Formula & Symmetry & Theory & Remark & Result & measured \\
\hline
Sn$_{2}$AsSe & No. 141 & r2SCAN+rVV10 & - & Fermi-level density of states g(E$_{F}$) in the presence of SOC 0.35 per eV per atom & - \\
PdMgY$_{2}$ & No. 123 & DFT-r2SCAN & - & occupation n_4d per Y atom 2.2; mean energy of the filled yttrium 4d states measured from the Fermi level -1.72 eV; occupation n_4d per Pd atom 9.3; mean energy of the filled palladium 4d states measured from the Fermi level -3.38 eV & - \\
C$_{12}$H$_{14}$N$_{2}$O & No. 2 & r2SCAN+rVV10 shifted to the HSE06 gap & - & index of refraction at 589 nm along a principal axis tilted 50° from a 1.57; n at 589 nm along the indicatrix axis 23° from the crystallographic c axis 1.98; refractive index at 589 nm in a direction 35° from the b axis 2.22 & - \\
IrV$_{2}$C & No. 160 & DFT-r2SCAN & - & mean Bader atomic volume of vanadium 8.5 Å³; mean Bader atomic volume of iridium 18.7 Å³; mean Bader atomic volume of carbon 9.8 Å³ & - \\
Rb3P6N11 & P4132 & DFT-r2SCAN & - & C$_{11}$ 145 GPa; C$_{12}$ 31.6 GPa; C$_{44}$ 60.9 GPa & - \\
C8HCsN4O2 & P-1 & r2SCAN+rVV10 & - & distance between the nearest nitrogen and hydrogen atoms 1.03 Å; distance between the nearest carbon and nitrogen atoms 1.16 Å; distance between the nearest carbon and oxygen atoms 1.21 Å; smallest carbon–carbon separation d$_{min}$ 1.39 Å; distance between the nearest cesium and oxygen atoms 3.16 Å & - \\
La$_{3}$TeO$_{9}$B & No. 173 & DFT-r2SCAN & - & distance to the convex hull 0.0 meV/atom; cohesive energy E$_{c}$ 6.24 eV per atom; density ρ 5.91 g cm⁻³; formation energy E$_{f}$ calculated with spin–orbit coupling (SOC) -2.962 eV per atom & - \\
Er$_{4}$Si$_{2}$O$_{7}$S$_{3}$ & No. 141 & DFT-r2SCAN & 4f levels left out & slope of E$_{g}$ versus pressure 0.4 meV/GPa; theoretical volumetric deformation potential of the energy gap -0.06 eV; theoretical rate of change of the minimum vertical gap with the natural logarithm of volume -0.06 eV; incompressibility K 136 GPa & - \\
Pt$_{5}$TaTi$_{2}$ & No. 72 & DFT-r2SCAN & - & distance between the nearest tantalum and platinum atoms 2.66 Å; distance between the nearest titanium and platinum atoms 2.66 Å & - \\
MoInSn & Fddd & DFT-r2SCAN & - & enthalpy of formation 0.1 eV per atom & - \\
Y3PdCd3Ge2 & P-62m & DFT-r2SCAN & - & λ$_{dip}$ (reflectance) 540 nm; reflectivity at the bottom of the spectral dip 44 % & - \\
PuScF$_{6}$ & No. 225 & DFT-r2SCAN & - & μ_0M_s 0.36 T & - \\
InGaSb2 & I-42d & r2SCAN+rVV10 shifted to the HSE06 gap & - & n$_{∞}$ 3.76; high-frequency relative permittivity 14.2; real part of the complex refractive index at 589 nm 5.12; long-wavelength birefringence 0.011; optical anisotropy Δn (589 nm) 0.247; direct-transition absorption onset at α = 1 × 10⁴ cm⁻¹ 0.67 eV & Ga0.5In0.5Sb (alloy, F-43m): electronic permittivity 14.9 (polycrystal, 300 K, infrared reflectivity) \\
Zn$_{3}$AgSr$_{4}$ & No. 25 & DFT-r2SCAN & - & C$_{44}$ 13.0 GPa; C$_{55}$ 14.5 GPa; C$_{66}$ 10.9 GPa & - \\
Nb$_{3}$SBrCl$_{6}$ & No. 156 & r2SCAN+rVV10 & - & mean atomic volume 23 Å³/atom & - \\
Ca3Pd2Ge4 & C2/m & DFT-r2SCAN & - & volume-normalised absorption cross-section of a small spherical particle in water over 400–700 nm 18 μm²/μm³; volume-normalised absorption cross-section of a small spherical particle in water over 700–1350 nm 6.5 μm²/μm³ & - \\